Calculated properties

The reaction O-H* + Ru(tmm)(CO)3 → O-Ru(CO)3(tmm·H)* (Ru(tmm)(CO)3 = tricarbonyl(trimethylenemethane)ruthenium) at a full inhibitor layer of butyl(dimethylamino)dimethylsilane (bound by SiMe2(nBu)(NMe2) + H* → SiC6H15* + C2H7N; 2.1 per nm²), less one molecule per cell, on amorphous SiO2 surface with an OH density of 4.1 nm⁻² (1.45 nm² cell) was studied in HSE06-D3(BJ)//r2SCAN+rVV10 (remark: not checked against measurements; from a constrained structure, not a true saddle; one patch of a glass that a learned potential made; the slab has a lower form), where its ETS relative to the separated reactants equals 0.71 eV, its barrier height measured from the adsorbed state equals 1.44 eV and its inhibitor-induced shift in transition-state energy (inhibited minus uninhibited surface, each at its best site) equals 0.59 eV.
Within optB88-vdW//r2SCAN+rVV10, the reaction [C4H4S]* + Mo(CO)6 → [C4H4S]Mo(CO)5* + CO at a full inhibitor layer of thiophene (bound by thiophene → C4H4S*; 2.7 per nm²) on W (110), bare (1.48 nm² cell) (remark: not checked against measurements; the top may be a constrained point on the way into the layer) is found to have an ETS relative to the separated reactants of 0.11 eV.
Within rev-vdW-DF2//r2SCAN+rVV10, the reaction N-H* + MoO2Cl2 → N-MoO2Cl* + HCl at a full inhibitor layer of butylamine (bound by BuNH2 → C4H11N*; 1.7 per nm²) on amorphous Si3N4, surface groups: 4.3 NH2/nm² + 4.3 NH/nm² (1.16 nm² cell) (remark: not checked against measurements; an unconfirmed saddle; its edge-sharing tetrahedra may be unusually reactive; one patch of a glass that a learned potential made; the slab has a lower form) is found to have an ETS relative to the separated reactants of -1.11 eV and a barrier height measured from the adsorbed state of 0.53 eV.
The reaction [C6H6N]* + Ru(tmm)(CO)3 → [C6H6N]Ru(tmm)(CO)2* + CO (Ru(tmm)(CO)3 = tricarbonyl(trimethylenemethane)ruthenium) at a full inhibitor layer of aniline (bound by aniline + OH* → C6H6N* + H2O; 4.5 per nm²) on amorphous Al2O3 with 7.2 OH per nm² (1.11 nm² cell) was studied in optB88-vdW//r2SCAN+rVV10 (remark: not checked against measurements; from a constrained structure, not a true saddle; one patch of a glass that a learned potential made; the slab has a lower form), where its ETS relative to the separated reactants equals 6.45 eV and its barrier height measured from the adsorbed state equals 7.07 eV.
Within r2SCAN+rVV10, the reaction [C5H4N]* + Mo(PhEt)2 → [C5H4N]Mo(PhEt)* + PhEt (Mo(PhEt)2 = bis(ethylbenzene)molybdenum) at a full inhibitor layer of pyridine (bound by pyridine → C5H4N* + ½ H2; 4.5 per nm²) on bare TiN(100) slab (1.78 nm² cell) (remark: not checked against measurements; a structure isn't fully relaxed; from a constrained structure, not a true saddle) is found to have an ETS relative to the separated reactants of 5.40 eV.
Within HSE06-D3(BJ)//r2SCAN+rVV10, the reaction O-H* + Hf(OtBu)4 → O-Hf(OtBu)3* + tBuOH (Hf(OtBu)4 = tetrakis(tert-butoxo)hafnium) at a full inhibitor layer of (dimethylamino)trimethylsilane (bound by SiMe3(NMe2) + H* → SiC3H9* + C2H7N; 2.5 per nm²), less one molecule per cell, on amorphous HfO2 surface with an OH density of 6.7 nm⁻² (1.19 nm² cell) (remark: not checked against measurements; one patch of a glass that a learned potential made) is found to have an ETS relative to the separated reactants of 0.17 eV, an inhibitor-induced shift in transition-state energy (inhibited minus uninhibited surface, each at its best site) of 2.30 eV, a reaction energy before product desorption, relative to the separated reactants of -0.04 eV and an overall reaction energy, separated reactants to separated products of -0.57 eV.
Within optB88-vdW//r2SCAN+rVV10, the reaction RuCpEt(CO)2 → Ru(C5H5)Et(CO)* + CO* (RuCpEt(CO)2 = dicarbonyl(cyclopentadienyl)(ethyl)ruthenium) at a full inhibitor layer of aniline (bound by aniline → C6H6N* + ½ H2; 1.9 per nm²) on Ru (0001), bare (1.57 nm² cell) (remark: not checked against measurements; the inhibitors move aside, over an unknown barrier) is found to have an ETS relative to the separated reactants of -1.39 eV, a barrier height measured from the adsorbed state of 0.05 eV, an inhibitor-induced shift in transition-state energy (inhibited minus uninhibited surface, each at its best site) of 1.17 eV and a reaction energy before product desorption, relative to the separated reactants of -1.64 eV.
The reaction HfCp(NMe2)3 → C11H22HfN3* + H* (by C-H scission; HfCp(NMe2)3 = (cyclopentadienyl)tris(dimethylamido)hafnium) at a full inhibitor layer of iodoethane (bound by EtI → C2H5* + I*; 2.7 per nm²), less one molecule per cell, on Cu (111), bare (1.48 nm² cell) was studied in optB88-vdW//r2SCAN+rVV10 (remark: not checked against measurements), where its ETS relative to the separated reactants equals -0.49 eV, its barrier height measured from the adsorbed state equals 0.75 eV and its inhibitor-induced shift in transition-state energy (inhibited minus uninhibited surface, each at its best site) equals 0.04 eV.